Computed values

[HSE06 on r2SCAN geometries] amorphous gallium zinc oxide with an atomic Ga:Zn ratio of 2:1, O atom (bonded to 2 Ga and 1 Zn; 2.83 Å from the defect) at an O vacancy holding one H (charge +1; as H on metal; the missing O was bonded to 2 Ga and 1 Zn; nearest metals Ga at 1.6 Å, Zn at 2.4 Å, Ga at 2.4 Å, Ga at 3.1 Å and Ga at 3.1 Å) (remark: such values missed their lab check; a learned potential made the glass): ¹⁷O QCC (C_Q) = 6.04 MHz
[LAK on r2SCAN geometries] amorphous indium gallium zinc oxide with an atomic ratio of In:Ga:Zn = 1:2:1, O atom (bonded to 2 Ga and 1 Zn; 2.42 Å from the defect) at interstitial H (charge -1; as a hydroxyl; nearest metals Zn at 2.3 Å, Zn at 2.4 Å, Ga at 2.6 Å, Zn at 2.8 Å and Ga at 3.1 Å) (remark: such values missed their lab check; a learned potential made the glass; metals trap two of the electrons, and in HSE06 such forms are almost never as stable as charge +1): ¹⁷O QCC (C_Q) = 5.79 MHz